bixbyite In<sub>2</sub>O<sub>3</sub> [Ia-3, cubic], S-for-O substitution, net spin 1 μB at charge +1 and 0 μB at charge 0 by r2SCAN (remark: one charge is never the lowest (negative U); from an extrapolated curve; such barriers missed their lab check, and real ones can be far lower) → Marcus barrier for electron capture in charge state +1 0.05 eV